Relaxed structures from a DFT study of Te on P's site at the In core of the 90° Shockley partial in InP (F-43m)

They can include metastable forms and reference structures, such as a clean host or a free molecule. Learned potentials proposed many of the starting structures, and made any amorphous part.

The defect in the dipole's cell (In288P287Te, charge +1), relaxed in r2SCAN:
576
Lattice="20.4103 -20.5032 0.021 22.9027 20.5032 -0.0398 0 0 16.707" pbc="T T T"
P 11.416 -10.678 0.02
P 21.143 -7.264 0.002
P 28.303 -7.264 0.001
In 16.355 -6.412 0.004
In 23.553 -6.398 0
In 30.703 -6.432 0.023
P 30.783 -3.866 0.01
P 37.69 -3.933 -0.001
P 23.705 -3.837 -0.005
In 3.948 -2.973 0.004
P 19.381 -0.444 -0.007
In 1.1 0.428 -0.001
In 8.148 0.437 0.013
P 36.876 2.933 -0.008
P 22.078 2.995 -0.011
In 17.377 3.904 -0.007
In 24.495 3.869 -0.014
P 17.439 6.445 0.004
P 24.599 6.423 -0.006
P 31.881 6.356 0.038
In 34.305 7.239 -0.009
In 19.831 7.284 -0.005
In 27.019 7.265 -0.001
P 12.646 9.791 -0.014
P 19.839 9.833 0.003
P 27.048 9.826 -0.007
In 15.04 10.625 0.032
In 22.234 10.693 -0.01
In 29.465 10.679 0.004
P 29.431 13.244 -0.017
P 22.18 13.25 -0.016
In 17.389 14.023 -0.004
In 24.582 14.105 -0.022
In 19.634 17.491 -0.032
P 3.527 -0.436 0.061
In 31.867 3.776 0.113
P 15.004 13.173 0.088
In 14.547 0.602 0.184
In 33.185 -3.09 0.289
P 33.933 -0.618 0.903
In 12.061 0.59 1.459
P 36.005 -0.631 1.742
Te 12.787 -3.704 1.892
In 12.665 -6.571 2.045
P 30.055 -0.498 2.006
In 25.399 0.448 1.991
In 40.843 0.446 2.037
P 11.42 3.031 2.007
In 6.744 3.906 2.028
In 13.779 3.945 2.045
In 9.061 7.286 2.026
In 23.216 17.511 2.048
P 22.836 20.057 2.043
P 17.621 -17.509 2.088
In 20.031 -16.649 2.092
P 19.911 -14.095 2.091
P 27.078 -14.053 2.064
In 15.031 -13.28 2.097
In 22.317 -13.241 2.089
P 15.039 -10.698 2.093
P 22.286 -10.684 2.088
P 29.446 -10.677 2.075
In 31.857 -9.899 2.087
In 10.194 -9.809 2.116
In 17.468 -9.839 2.095
In 24.685 -9.82 2.088
P 31.843 -7.362 2.093
P 17.532 -7.268 2.101
P 24.722 -7.265 2.087
P 10.188 -7.216 2.104
In 19.961 -6.405 2.094
In 27.122 -6.421 2.085
P 27.232 -3.863 2.077
P 5.213 -3.813 2.104
P 20.117 -3.843 2.098
In 36.513 -3.145 2.102
In 22.544 -2.964 2.081
In 29.627 -3.04 2.095
In 7.62 -2.886 2.135
In 15.633 -2.844 2.08
P 15.945 -0.351 2.128
P 22.959 -0.424 2.058
In 4.771 0.438 2.128
In 18.335 0.464 2.115
P 4.384 2.982 2.067
P 18.521 3.01 2.084
P 25.712 2.994 2.063
In 35.543 3.714 2.079
In 28.165 3.822 2.072
In 20.916 3.87 2.084
P 35.507 6.312 2.068
P 21.009 6.422 2.086
P 28.238 6.388 2.082
P 13.837 6.476 2.081
In 30.671 7.225 2.132
In 16.243 7.263 2.093
In 23.409 7.286 2.084
P 16.243 9.807 2.116
P 23.436 9.844 2.082
P 30.687 9.806 2.096
In 18.633 10.661 2.093
In 25.845 10.7 2.081
P 18.583 13.212 2.094
P 25.809 13.262 2.071
In 20.967 14.084 2.076
In 28.221 14.13 2.075
P 20.832 16.64 2.057
In 34.224 -6.542 2.223
P 7.235 -0.355 2.242
P 33.034 2.882 2.251
P 34.165 -4.004 2.41
In 32.356 0.413 2.653
P 12.307 -0.394 3.871
In 28.836 0.429 4.038
In 37.081 0.423 3.99
P 26.452 -0.437 4.131
P 39.56 -0.44 4.054
In 1.127 0.435 4.147
P 14.919 2.98 4.12
P 36.847 2.967 4.149
P 7.869 3.112 4.136
In 39.286 3.833 4.129
In 10.259 3.947 4.103
P 10.254 6.486 4.114
P 24.43 16.648 4.14
In 19.633 17.524 4.132
P 21.223 -17.518 4.179
In 23.622 -16.657 4.181
P 16.276 -14.11 4.18
P 23.503 -14.104 4.177
In 18.697 -13.252 4.179
In 25.897 -13.247 4.171
P 11.419 -10.69 4.198
P 18.679 -10.691 4.18
P 25.852 -10.696 4.174
In 28.249 -9.871 4.168
In 13.844 -9.814 4.19
In 21.093 -9.834 4.176
P 21.146 -7.274 4.178
P 28.248 -7.329 4.175
P 13.885 -7.224 4.192
In 30.661 -6.594 4.187
In 16.338 -6.385 4.183
In 23.551 -6.401 4.173
In 9.02 -6.249 4.211
P 30.643 -4.07 4.167
P 37.701 -3.906 4.204
P 16.503 -3.818 4.248
P 23.697 -3.845 4.169
P 9.019 -3.633 4.21
In 3.926 -2.985 4.183
In 18.972 -2.963 4.208
In 26.101 -2.983 4.163
P 3.532 -0.444 4.171
P 19.387 -0.427 4.243
In 14.715 0.413 4.219
In 21.817 0.444 4.181
P 29.359 2.948 4.184
P 22.095 2.994 4.167
In 17.312 3.837 4.166
In 24.512 3.861 4.156
P 31.877 6.347 4.245
P 17.406 6.393 4.181
P 24.617 6.423 4.165
In 34.308 7.223 4.165
In 12.651 7.291 4.168
In 19.802 7.252 4.174
In 27.035 7.282 4.167
P 12.639 9.829 4.174
P 19.826 9.806 4.177
P 27.077 9.851 4.165
In 15.048 10.613 4.212
In 22.22 10.677 4.171
In 29.496 10.729 4.178
P 22.171 13.234 4.163
P 29.502 13.314 4.159
In 17.391 14.041 4.188
In 24.571 14.094 4.157
In 11.514 -2.785 4.29
In 31.851 3.768 4.334
P 15.025 13.152 4.265
In 8.351 0.598 4.381
In 32.928 -3.127 4.489
P 32.255 -0.637 5.129
In 10.83 0.631 5.667
P 30.178 -0.632 5.95
P 36.12 -0.504 6.136
In 40.813 0.43 6.144
In 29.587 -3.126 6.24
In 25.373 0.464 6.249
P 11.427 3.065 6.176
In 20.895 3.844 6.25
In 13.824 3.868 6.226
In 28.133 3.857 6.246
P 13.834 6.421 6.239
In 9.063 7.279 6.217
P 25.797 13.241 6.243
In 20.968 14.093 6.248
In 28.208 14.103 6.243
P 20.829 16.651 6.224
In 23.215 17.523 6.225
P 22.844 20.072 6.189
P 17.597 -17.52 6.26
In 20.014 -16.662 6.265
P 19.9 -14.105 6.27
P 27.079 -14.062 6.271
In 22.309 -13.251 6.266
In 15.074 -13.24 6.273
P 15.063 -10.674 6.272
P 22.277 -10.692 6.268
P 29.448 -10.679 6.258
In 31.852 -9.877 6.288
In 10.214 -9.779 6.285
In 17.486 -9.823 6.268
In 24.676 -9.828 6.259
P 17.538 -7.261 6.266
P 24.708 -7.274 6.265
P 31.843 -7.338 6.299
P 10.226 -7.186 6.286
In 19.966 -6.411 6.267
In 27.111 -6.449 6.265
In 12.659 -6.313 6.28
P 20.142 -3.856 6.282
P 27.195 -3.895 6.263
P 5.181 -3.848 6.264
P 12.754 -3.724 6.314
In 36.504 -3.052 6.275
In 22.559 -2.973 6.268
In 7.578 -2.913 6.287
In 15.261 -2.894 6.319
P 6.983 -0.425 6.311
P 22.969 -0.434 6.268
In 4.612 0.43 6.295
In 18.139 0.44 6.313
P 4.377 2.986 6.254
P 18.487 2.983 6.256
P 25.695 3.008 6.256
In 35.636 3.838 6.279
In 6.75 3.893 6.254
P 21 6.403 6.259
P 28.233 6.417 6.263
P 35.556 6.399 6.256
In 16.229 7.249 6.272
In 23.403 7.268 6.252
In 30.663 7.264 6.308
P 16.24 9.796 6.298
P 23.431 9.827 6.256
P 30.698 9.839 6.271
In 18.633 10.648 6.266
In 25.84 10.681 6.253
P 18.591 13.198 6.266
In 34.235 -6.532 6.368
P 15.672 -0.367 6.428
P 33.217 2.938 6.433
P 34.189 -3.989 6.486
In 33.843 0.462 6.825
P 10.568 -0.432 8.029
In 29.138 0.437 8.192
In 37.358 0.401 8.167
In 25.89 -13.198 8.342
P 25.871 -10.65 8.347
In 28.275 -9.817 8.343
P 13.898 -7.234 8.333
In 26.115 -2.958 8.347
In 11.262 -2.897 8.29
P 19.373 -0.45 8.349
P 39.742 -0.457 8.277
P 26.653 -0.43 8.263
In 21.778 0.445 8.333
P 36.876 2.933 8.346
P 7.929 2.988 8.319
P 22.075 2.992 8.344
P 29.394 2.978 8.312
P 15.004 3.111 8.335
In 39.29 3.846 8.324
In 10.285 3.908 8.279
In 24.492 3.868 8.341
P 24.6 6.422 8.348
P 10.25 6.451 8.3
In 34.306 7.247 8.348
In 12.653 7.253 8.326
In 19.833 7.284 8.35
P 12.646 9.793 8.339
P 27.051 9.828 8.348
In 22.234 10.693 8.344
P 22.179 13.25 8.338
P 29.435 13.247 8.339
In 17.389 14.023 8.349
In 24.581 14.104 8.332
P 24.443 16.66 8.313
In 19.632 17.491 8.319
P 21.213 -17.521 8.354
In 23.608 -16.655 8.357
P 16.282 -14.098 8.365
P 23.508 -14.097 8.354
In 18.701 -13.241 8.361
P 11.417 -10.67 8.378
P 18.678 -10.679 8.362
In 13.843 -9.807 8.356
In 21.094 -9.826 8.358
P 21.143 -7.266 8.362
P 28.303 -7.264 8.354
In 8.941 -6.365 8.376
In 16.339 -6.398 8.355
In 23.553 -6.399 8.356
In 30.703 -6.432 8.376
P 30.785 -3.866 8.362
P 37.689 -3.933 8.351
P 8.845 -3.809 8.371
P 16.494 -3.843 8.352
P 23.71 -3.838 8.359
In 3.947 -2.976 8.361
In 18.942 -2.982 8.357
P 3.522 -0.439 8.414
In 1.097 0.428 8.352
In 8.176 0.415 8.385
In 17.38 3.905 8.35
P 17.442 6.446 8.358
P 31.883 6.361 8.393
In 27.019 7.267 8.354
P 19.84 9.833 8.357
In 15.04 10.626 8.386
In 29.469 10.684 8.362
P 15.004 13.174 8.442
In 31.868 3.781 8.468
In 33.186 -3.089 8.642
In 14.546 0.602 8.557
P 33.934 -0.618 9.257
In 12.052 0.605 9.812
P 36.005 -0.631 10.095
P 12.763 -3.724 10.277
In 25.396 0.448 10.345
P 17.621 -17.511 10.441
In 20.031 -16.649 10.445
P 19.912 -14.096 10.445
P 27.077 -14.053 10.415
In 22.318 -13.242 10.442
P 15.038 -10.69 10.448
P 22.288 -10.686 10.441
P 29.445 -10.672 10.428
In 31.857 -9.898 10.441
In 17.466 -9.826 10.45
In 24.687 -9.821 10.44
P 31.844 -7.36 10.446
P 24.725 -7.267 10.44
In 19.949 -6.405 10.448
In 27.124 -6.422 10.439
In 12.67 -6.303 10.386
P 27.238 -3.864 10.431
In 22.532 -2.965 10.436
In 29.632 -3.039 10.448
In 15.29 -2.921 10.416
P 30.057 -0.498 10.36
P 22.955 -0.425 10.413
In 40.841 0.445 10.39
P 4.385 2.981 10.419
P 11.422 3.046 10.364
P 18.51 2.985 10.437
P 25.712 2.995 10.416
In 35.544 3.718 10.433
In 28.166 3.826 10.426
In 6.745 3.905 10.377
In 13.784 3.949 10.398
In 20.903 3.857 10.437
P 35.508 6.316 10.422
P 21.005 6.412 10.439
P 28.243 6.393 10.435
P 13.839 6.479 10.434
In 9.058 7.292 10.378
In 16.245 7.265 10.446
In 23.405 7.281 10.438
P 23.435 9.84 10.436
P 30.704 9.821 10.449
In 18.633 10.661 10.447
In 25.844 10.698 10.435
P 18.581 13.213 10.447
P 25.806 13.259 10.424
In 20.966 14.084 10.429
In 28.218 14.129 10.429
P 20.828 16.639 10.409
In 23.211 17.51 10.398
P 22.833 20.056 10.395
In 15.03 -13.271 10.451
In 10.211 -9.765 10.47
P 17.52 -7.258 10.457
P 10.229 -7.176 10.457
P 5.211 -3.815 10.457
P 20.106 -3.844 10.455
In 36.513 -3.145 10.455
In 7.63 -2.91 10.492
P 15.912 -0.437 10.472
In 4.768 0.436 10.477
In 18.286 0.431 10.463
In 30.676 7.239 10.486
P 16.243 9.809 10.469
In 34.224 -6.541 10.576
P 7.222 -0.374 10.595
P 33.035 2.884 10.604
P 34.166 -4.003 10.763
In 32.358 0.415 11.007
P 12.321 -0.415 12.201
In 37.081 0.424 12.344
In 11.636 -2.877 12.406
P 39.56 -0.44 12.408
In 28.837 0.429 12.391
P 21.222 -17.518 12.531
In 23.62 -16.657 12.531
P 16.278 -14.112 12.529
P 23.504 -14.104 12.53
In 18.698 -13.251 12.53
In 25.897 -13.246 12.521
P 11.421 -10.683 12.546
P 18.68 -10.689 12.529
P 25.853 -10.696 12.527
In 28.25 -9.87 12.523
In 13.833 -9.774 12.524
In 21.095 -9.834 12.528
P 21.145 -7.275 12.527
P 28.249 -7.329 12.529
P 13.863 -7.186 12.507
In 30.662 -6.594 12.541
In 16.314 -6.366 12.538
In 23.55 -6.403 12.525
In 9.019 -6.234 12.54
P 30.645 -4.07 12.521
P 16.435 -3.801 12.549
P 23.701 -3.848 12.515
P 9.056 -3.626 12.55
In 3.913 -2.987 12.525
In 18.908 -2.96 12.532
In 26.104 -2.984 12.513
P 3.525 -0.445 12.52
P 26.453 -0.438 12.483
In 1.122 0.435 12.499
In 14.717 0.411 12.543
In 21.802 0.441 12.531
P 29.36 2.949 12.537
P 14.923 2.978 12.47
P 22.09 2.991 12.52
P 36.847 2.967 12.502
P 7.867 3.12 12.487
In 17.314 3.835 12.515
In 39.287 3.832 12.481
In 24.508 3.859 12.508
In 10.256 3.961 12.454
P 17.407 6.391 12.533
P 24.616 6.421 12.518
P 10.251 6.497 12.467
In 34.309 7.231 12.516
In 12.652 7.294 12.52
In 19.802 7.251 12.526
In 27.035 7.281 12.519
P 12.639 9.832 12.527
P 19.825 9.805 12.53
P 27.078 9.851 12.518
In 22.219 10.676 12.523
In 29.498 10.732 12.527
P 22.169 13.233 12.516
P 29.503 13.315 12.51
In 17.391 14.042 12.542
In 24.568 14.092 12.509
P 24.42 16.646 12.49
In 19.633 17.524 12.486
P 37.7 -3.906 12.558
P 19.369 -0.431 12.59
P 31.879 6.351 12.597
In 15.049 10.615 12.565
P 15.024 13.153 12.618
In 8.338 0.602 12.714
In 31.851 3.771 12.687
In 32.93 -3.126 12.843
P 32.257 -0.637 13.482
In 10.831 0.633 13.956
P 30.178 -0.632 14.303
P 36.121 -0.504 14.49
In 40.813 0.43 14.498
P 11.428 3.062 14.515
P 22.844 20.073 14.544
P 17.597 -17.52 14.614
In 20.014 -16.662 14.618
P 19.901 -14.105 14.622
P 27.077 -14.056 14.624
In 22.309 -13.251 14.62
In 15.075 -13.239 14.617
P 15.062 -10.673 14.596
P 22.277 -10.692 14.621
P 29.448 -10.677 14.615
In 31.852 -9.877 14.642
In 10.213 -9.781 14.632
In 17.485 -9.821 14.615
In 24.676 -9.829 14.612
P 17.535 -7.258 14.609
P 24.709 -7.275 14.617
P 10.224 -7.189 14.622
In 19.964 -6.41 14.614
In 27.111 -6.449 14.619
In 12.655 -6.313 14.609
P 5.162 -3.852 14.605
P 20.137 -3.855 14.59
P 27.195 -3.895 14.615
P 12.74 -3.722 14.582
In 29.588 -3.126 14.593
In 36.505 -3.052 14.63
In 22.555 -2.973 14.605
In 7.551 -2.917 14.583
In 15.255 -2.888 14.649
P 6.976 -0.424 14.649
P 22.966 -0.435 14.614
In 4.605 0.432 14.641
In 25.371 0.464 14.599
P 4.373 2.987 14.606
P 18.486 2.983 14.609
P 25.694 3.007 14.607
In 20.894 3.844 14.603
In 35.637 3.838 14.631
In 6.743 3.9 14.601
In 13.821 3.869 14.57
In 28.133 3.856 14.598
P 13.834 6.421 14.591
P 20.999 6.403 14.612
P 28.232 6.416 14.616
P 35.556 6.399 14.606
In 16.229 7.249 14.623
In 9.063 7.28 14.573
In 23.402 7.267 14.605
P 23.43 9.826 14.608
P 30.697 9.838 14.623
In 18.633 10.648 14.619
In 25.839 10.68 14.604
P 18.59 13.198 14.62
P 25.794 13.239 14.595
In 20.968 14.093 14.601
In 28.205 14.099 14.589
P 20.828 16.651 14.578
In 23.213 17.523 14.578
P 31.844 -7.338 14.654
In 34.235 -6.532 14.722
In 18.136 0.441 14.663
In 30.662 7.263 14.66
P 16.24 9.796 14.651
P 34.19 -3.988 14.841
P 15.667 -0.363 14.769
P 33.218 2.937 14.785
In 33.844 0.462 15.178
In 11.087 -2.823 16.34
P 10.551 -0.356 16.346
In 29.136 0.435 16.545
In 37.359 0.4 16.522
P 39.744 -0.456 16.632
P 26.651 -0.431 16.614
In 10.288 3.897 16.623
P 21.212 -17.521 16.708
In 23.607 -16.655 16.711
P 16.28 -14.097 16.713
P 23.507 -14.096 16.709
In 18.701 -13.243 16.712
In 25.89 -13.197 16.698
P 18.677 -10.68 16.71
P 25.871 -10.649 16.703
In 13.852 -9.844 16.69
In 21.093 -9.826 16.709
In 28.275 -9.817 16.699
P 13.913 -7.268 16.651
In 8.94 -6.385 16.703
P 16.544 -3.852 16.658
P 8.775 -3.826 16.696
In 18.994 -2.982 16.682
In 26.112 -2.958 16.697
In 21.786 0.448 16.682
P 7.921 3.002 16.668
P 29.393 2.976 16.665
P 14.996 3.112 16.686
In 39.29 3.847 16.677
P 10.251 6.443 16.654
In 12.653 7.251 16.679
P 24.445 16.661 16.667
